Within DFT-HSE06, N on O's site in amorphous In-Ga-Zn oxide (In:Ga:Zn = 2:1:3) (at an O site originally bonded to Zn at 1.88 Å, Zn at 1.92 Å, In at 2.04 Å) (remark: a learned potential made the glass; not checked against measurements, and a related check on crystals missed; one site in one model; includes a lasting rearrangement of the glass) is found to have a transition level above valence band (+1/-1) of 2.27 eV.
Within r2SCAN+rVV10 + spin-orbit coupling, an adatom of O on free-standing monolayer WSe2 (2H) under 4% biaxial tension (remark: depends on the cell's size; the same atoms are lower as another defect; such values missed their lab check) is found to have a transition level above valence band (0/-1) of 1.19 eV, a transition level below conduction band (0/-1) of -0.23 eV and a transition level relative to the vacuum level (0/-1) of -4.07 eV.
A chromium atom occupying an aluminum lattice site (Cr_Al) in corundum (Al2O3) (net spin 4 μB at charge -1 and 5 μB at charge -2) was studied in HISS (remark: this method missed its lab check), where its transition level above valence band (-1/-2) equals 8.55 eV and its transition level below conduction band (-1/-2) equals 0.90 eV.
Within DD-RSH-CAM, a tantalum atom occupying a hafnium lattice site (Ta_Hf) in 1T-HfS2 (remark: spin-orbit coupling matters here, and is left out; less sure for a partly filled d or f shell; a charge may not be stable; this method missed its lab check) is found to have a transition level above valence band (+1/0) of 1.59 eV, a transition level below conduction band (+1/0) of 0.46 eV, a transition level above valence band (0/-1) of 1.81 eV and a transition level below conduction band (0/-1) of 0.24 eV.
a lone O adatom on free-standing phosphorene-like (puckered) monolayer GeS was studied in r2SCAN+rVV10 (remark: the carrier is lower when delocalised; the same atoms are lower as another defect; one charge is never the lowest in HSE06 (negative U); such values missed their lab check), where its transition level above valence band (+1/0) equals -0.70 eV, its transition level below conduction band (+1/0) equals 2.68 eV and its transition level relative to the vacuum level (+1/0) equals -6.03 eV.
A carbon atom occupying a sulfur lattice site (C_S) in 3R-MoS2 (space group R3m) (on the 3a site with 3 Mo neighbours at a mean 2.40 Å) was studied in r2SCAN+rVV10 with HSE06 band edges, where its transition level above valence band (0/-1) equals 0.69 eV and its transition level below conduction band (0/-1) equals 0.74 eV.
Within DFT-HSE06, a vanadium atom occupying an indium lattice site in bixbyite In2O3 (space group Ia-3) (on the In site with 6 O neighbours at a mean 2.19 Å, net spin 1 μB at charge +1 and 2 μB at charge 0) is found to have a transition level above valence band (+1/0) of 2.31 eV and a transition level below conduction band (+1/0) of 0.30 eV.
Interstitial oxygen (O_i) in B4C (space group Cm) was studied in DD-RSH-CAM (remark: a lower state may be missing; a charge may not be stable; this method missed its lab check), where its transition level above valence band (0/-2) equals 4.00 eV and its transition level below conduction band (0/-2) equals 0.02 eV.
In experiments on Si (Fd-3m), the defect level above the valence band is 0.32 eV (for Hf, double donor, interstitial, activation energy). Within DD-r2SCAN, interstitial hafnium (Hf_i) in Si (in its lowest form at each charge) (remark: the spin is unsure) is found to have a transition level above valence band (+2/+1) of 0.28 eV, a pressure coefficient of the transition level's height above the valence band (+2/+1) of -14 meV/GPa and a pressure coefficient of the transition level's depth below the conduction band (+2/+1) of -3 meV/GPa.
A silicon atom occupying a fluorine lattice site (Si_F) in rutile MgF2 (space group P4_2/mnm) was studied in DFT-HSE06 (remark: the host's gap may be too narrow), where its transition level above valence band (0/-1) equals 7.81 eV, its transition level below conduction band (0/-1) equals 1.65 eV, its transition level above valence band (-1/-2) equals 8.34 eV and its transition level below conduction band (-1/-2) equals 1.13 eV.
A nickel atom occupying a germanium lattice site (Ni_Ge) in zinc blende GeSi was studied in G₀W₀@r2SCAN + r2SCAN relaxation energies (remark: less sure for a partly filled d or f shell; a charge may not be stable; not converged with the cell's size; not checked against measurements), where its transition level above valence band (-1/-2) equals 1.03 eV.
Within PBEsol on r2SCAN geometries, an excess Ru atom in non-crystalline TiO2 (mean over cells' lowest sites) (remark: not checked against measurements; a learned potential made the glass; a charge between them is left out, as it didn't stay on the guest) is found to have a transition level above valence band (+2/0) of 2.23 eV.
Within r2SCAN+rVV10 with HSE06 band edges, interstitial molybdenum (Mo_i) in In4AsP3 (space group P-43m) (an ordered alloy) (remark: a lower state may be missing; less sure for a partly filled d or f shell; a charge may not be stable) is found to have a transition level above valence band (+2/+1) of 0.76 eV, a transition level below conduction band (+2/+1) of 0.39 eV, a transition level above valence band (+1/0) of 0.97 eV and a transition level below conduction band (+1/0) of 0.18 eV.
Cr on Si's site in Si2ON2 (space group Cmc21) was studied in DD-RSH-CAM (remark: less sure for a partly filled d or f shell; a charge may not be stable; the carriers may be the host's own; the host's gap may be too wide; this method missed its lab check), where its transition level above valence band (+2/+1) equals 0.20 eV and its transition level below conduction band (+2/+1) equals 7.91 eV.
Interstitial gold (Au_i) in β-Si3N4 (net spin 0 μB at charge +1 and 1 μB at charge 0) was studied in DFT-r2SCAN (remark: this method missed its lab check), where its transition level above valence band (+1/0) equals 2.51 eV and its transition level below conduction band (+1/0) equals 2.48 eV.
A silicon-site vacancy (V_Si) in quartz (SiO2) (space group P3_221) (net spin 0 μB at charge 0 and 1 μB at charge -1, in a metastable form at charge 0) was studied in DD-r2SCAN (remark: may be a broken-symmetry spin state; one charge is never the lowest (negative U)), where its transition level above valence band (0/-1) equals 5.09 eV and its transition level below conduction band (0/-1) equals 5.49 eV.
Interstitial iron (Fe_i) in ZnInGaO4 (space group R3m) was studied in r2SCAN with HSE06 band edges (remark: a lower state may be missing; less sure for a partly filled d or f shell; the host's gap may be too narrow), where its transition level above valence band (+2/+1) equals 2.91 eV and its transition level below conduction band (+2/+1) equals 0.12 eV.
Within r2SCAN with HSE06 band edges + a polaron self-interaction correction, interstitial F in HfSiO4 (space group I41/amd) (remark: a lower state may be missing; a charge may not be stable; the host's gap may be too narrow; the carriers probably lie mostly on the host's atoms) is found to have a transition level above valence band (0/-1) of 2.34 eV and a transition level below conduction band (0/-1) of 4.90 eV.
Sr on W's site in 2H-WS2 (space group P63/mmc) was studied in G₀W₀@r2SCAN + r2SCAN+rVV10 relaxation energies (remark: not converged with the cell's size; a lower state may be missing; not checked against measurements), where its transition level above valence band (0/-1) equals 0.11 eV.
Within r2SCAN with HSE06 band edges, a copper atom occupying a zirconium lattice site (Cu_Zr) in polar orthorhombic ZrO2 (remark: less sure for a partly filled d or f shell; the host's gap may be too narrow; this method missed its lab check) is found to have a transition level above valence band (+3/+1) of 0.84 eV, a transition level below conduction band (+3/+1) of 4.65 eV, a transition level above valence band (+1/-1) of 1.15 eV, a transition level below conduction band (+1/-1) of 4.35 eV, a transition level above valence band (-1/-2) of 1.91 eV and a transition level below conduction band (-1/-2) of 3.58 eV.
The vacancy-boron pair (V_Al–B_Al) in AlN (in its lowest form at each charge) was studied in DFT-r2SCAN (remark: not checked against measurements), where its transition level above valence band (-2/-3) equals 2.52 eV, its pressure coefficient of the transition level's height above the valence band (-2/-3) equals 10 meV/GPa and its pressure coefficient of the transition level's depth below the conduction band (-2/-3) equals 32 meV/GPa.
Within DFT-HSE06, the vacancy-silicon pair (V_O–Si_Y) in bixbyite Y2O3 (in its lowest form at each charge) (remark: its two charges lie on unlike sites or axes; not checked against measurements) is found to have a transition level above valence band (+2/+1) of 4.00 eV, a pressure coefficient of the transition level's height above the valence band (+2/+1) of 21 meV/GPa and a pressure coefficient of the transition level's depth below the conduction band (+2/+1) of 8 meV/GPa.
A sodium atom occupying a gallium lattice site (Na_Ga) in GaP was studied in DFT-HSE06, where its transition level above valence band (-1/-2) equals 0.83 eV and its transition level below conduction band (-1/-2) equals 1.43 eV.
an excess Ba atom in non-crystalline Si3N4 (mean over cells' lowest sites) was studied in PBEsol on r2SCAN geometries (remark: not checked against measurements; a learned potential made the glass; the guest binds to a flaw of the glass in some cells; this method may prefer other sites; a charge between them is left out, as it didn't stay on the guest), where its transition level above valence band (+2/0) equals 0.96 eV.
Within r2SCAN with HSE06 band edges, interstitial gold (Au_i) in ferroelectric orthorhombic HfO2 (remark: a lower state may be missing; spin-orbit coupling matters here, and is left out; less sure for a partly filled d or f shell; the carriers may be the host's own; the host's gap may be too narrow) is found to have a transition level above valence band (+3/+1) of 1.63 eV, a transition level below conduction band (+3/+1) of 4.46 eV, a transition level above valence band (+1/-1) of 3.30 eV and a transition level below conduction band (+1/-1) of 2.78 eV.
A carbon atom occupying a cadmium lattice site (C_Cd) in wurtzite CdS (space group P6_3mc) was studied in r2SCAN+rVV10 with HSE06 band edges, where its transition level above valence band (+2/+1) equals 0.94 eV, its transition level below conduction band (+2/+1) equals 1.29 eV, its transition level above valence band (+1/0) equals 2.00 eV and its transition level below conduction band (+1/0) equals 0.23 eV.
Within r2SCAN+rVV10 + spin-orbit coupling, H-adatom-decorated Nb_Mo in isolated 1L 2H-MoTe2 (remark: the same atoms are lower as another defect; such values missed their lab check) is found to have a transition level above valence band (0/-1) of 1.33 eV, a transition level below conduction band (0/-1) of -0.30 eV and a transition level relative to the vacuum level (0/-1) of -3.61 eV.
an isolated Li atom dissolved in borosilicate glass (B/Si = 4/15) (mean over cells' lowest sites) was studied in HSE06 on r2SCAN geometries (remark: not checked against measurements; the glass is a bond-switching model; charge or spin leaves the guest in some cells), where its transition level above valence band (+1/0) equals 6.36 eV.
an extra Na atom in amorphous Si4O5N2 (mean over cells' lowest sites) was studied in r2SCAN+rVV10 on r2SCAN geometries (remark: not checked against measurements; a learned potential made the glass; charge or spin leaves the guest in some cells), where its transition level above valence band (+1/0) equals 2.71 eV.
substitutional C on the Se site in freestanding 1T-ZrSe2 monolayer was studied in DFT-HSE06 (remark: depends on the cell's size; one charge is never the lowest in HSE06 (negative U); such values missed their lab check), where its transition level above valence band (+1/0) equals 0.10 eV, its transition level below conduction band (+1/0) equals 1.10 eV, its transition level relative to the vacuum level (+1/0) equals -6.08 eV, its transition level above valence band (0/-1) equals 0.62 eV, its transition level below conduction band (0/-1) equals 0.59 eV and its transition level relative to the vacuum level (0/-1) equals -5.56 eV.
Sn on Al's site in Al7BN8 (space group Cm) (an ordered alloy, on the 4b site with 4 N neighbours at a mean 1.90 Å) was studied in r2SCAN with HSE06 band edges (remark: a charge may not be stable; the host's gap may be too narrow; this method missed its lab check), where its transition level above valence band (+1/0) equals 3.87 eV, its transition level below conduction band (+1/0) equals 1.22 eV, its transition level above valence band (0/-1) equals 4.04 eV and its transition level below conduction band (0/-1) equals 1.05 eV.
Within dielectric-dependent range-separated hybrid r2SCAN, nickel atom replacing selenium in a free-standing 2H-MoSe2 monolayer (remark: such values missed their lab check) is found to have a transition level above valence band (+1/0) of 0.32 eV, a transition level below conduction band (+1/0) of 2.11 eV, a transition level relative to the vacuum level (+1/0) of -5.66 eV, a transition level above valence band (0/-1) of 2.21 eV, a transition level below conduction band (0/-1) of 0.23 eV and a transition level relative to the vacuum level (0/-1) of -3.78 eV.